Simulation summary

## W-doped β-Ga₂O₃ (C2/m, 2.5% of Ga sites substituted, 9.5×10²⁰ cm⁻³), neutral dopant in a periodic supercell, site coordinated by 6 O, undoped r2SCAN lattice parameters, without SOC
LAK on r2SCAN geometries results
remark: not checked against measurements; dopant states pin the Fermi level, so the carrier count is an estimate
calculated mean energy of the majority-spin W d level in the gap (above the valence band edge): 2.95 eV
calculated bottom of the majority-spin W d level in the gap (above the valence band edge): 2.93 eV
calculated top of the majority-spin W d level in the gap (above the valence band edge): 2.95 eV
filling of the majority-spin W d level in the gap: 100 %
share on W of the majority-spin W d level in the gap: 80 %